First-principles data

MACE-MPA-0 (machine-learned potential) predicts that C2Hf3N3Ti2 in R3m has an average volume per atom of 11.1 Å^3/atom.

HSE06 hybrid DFT gives FeLaO6SnSr in Pc (remark: not the ground state) a B_0 of 169 GPa.

r2SCAN meta-GGA gives BaIn6Pb2 in P4/mmm an average DOS within approximately ±0.2 eV of the Fermi level of 0.544 states/eV per atom.

rVV10 gives F2MnO2Zn in Cmmm a longitudinal wave speed c_L in a polycrystal of 5.875 km s⁻¹, an isotropic aggregate V_S of 2.936 km s⁻¹ and an elastic Debye temperature θ_D of 435.4 K.

DFT (PBEsol) predicts that Al5InN6 in P2/m has an average volume per atom of 9.0 Å^3/atom.

PBEsol+DMFT predicts that Mn4NiTa5 in P4/mmm has a largest persistent d-electron local moment in the paramagnet of 0.181 μ_B, a largest unscreened (instantaneous) d-shell local moment of 1.756 μ_B and a mass enhancement factor of 1.231.

r2SCAN meta-GGA predicts that double perovskite Ba2LuO6Ru (started as R-3) (remark: not the ground state) has a formation energy per atom of -2.80 eV atom⁻¹.

PET-MAD-S 1.6 (machine-learned potential) gives ordered Ta0.2Nb0.8W in P4/mmm (remark: without LO-TO splitting) a top zone-centre optical mode of 226 cm^-1.

HSE06+D3 predicts that monoclinic benzene (C6H6) in P21/c (at 4 GPa) has a calculated energy gap of 4.89 eV.

WC predicts that Au4CaHg2 in I4/mmm has a calculated energy gap of 0.00 eV.

SevenNet-l3i5 (machine-learned potential) predicts that AgAu3In2Sn3 in P3m1 has a formation energy per atom of -0.17 eV atom⁻¹.

SevenNet-0 (machine-learned potential) predicts that BaSrGa4 in P2/m has a B_0 of 35 GPa.

HSE06 hybrid DFT gives GeSc2Te4 in C2/m a formation energy per atom of -1.02 eV atom⁻¹.

r²SCAN+D3(BJ) predicts that InNbS3 in P2_1/m (-1% biaxial strain in the (100) plane) has an average DOS within approximately ±0.2 eV of the Fermi level of 0.198 states/eV per atom, a total energy per atom referenced to zero strain of 1.756 meV/atom and a mean biaxial stress (tension positive) of -1.329 GPa.

DFT (PBEsol) predicts that Ge4Ni3PtRh4 in P-43m (at 12 GPa) has an average volume per atom of 13.8 Å^3/atom.

WC predicts that ordered Cd0.75Hg0.25S0.25Se0.75 in P3m1 has an average volume per atom of 27.5 Å^3/atom.

DFT (PBEsol) predicts that Pd9NiAg2 in P4/mmm has an average DOS within approximately ±0.4 eV of the Fermi level of 1.266 states/eV per atom, a spin polarisation in the vicinity of the Fermi level of -20.77 % and a largest local spin magnetic moment μ_spin of 0.815 μ_B.

PET-OMAD-S (machine-learned potential) gives Al2BaHfO6 in P2_1/c (at 2.5 GPa) an average volume per atom of 13.2 Å^3/atom.

r2SCAN meta-GGA predicts that NiRh5 in Cmmm has a formation energy per atom of 0.05 eV atom⁻¹.

r2SCAN meta-GGA predicts that AlGaNi3Zn2 in C2/m (-2.4% biaxial strain in the (010) plane, other dimensions held) has a calculated energy gap of 0.00 eV.

PET-OMat-S (machine-learned potential) gives gallium vanadate in C2/m a wavenumber of the lowest-lying optical phonon at the Brillouin zone centre (negative if imaginary) of 111.8 cm^-1.

HSE06 hybrid DFT predicts that HgRhSi2 in P4/nmm has an average volume per atom of 16.2 Å^3/atom.

r2SCAN meta-GGA predicts that Y2SbTe in Imma has an average DOS within approximately ±0.4 eV of the Fermi level of 0.384 states/eV per atom and an E − E(R-3m ordering) of 3.078 meV/atom.

r2SCAN meta-GGA predicts that ordered AgZnAl0.5Ga0.5S3 in P1 has a B_0 of 72 GPa.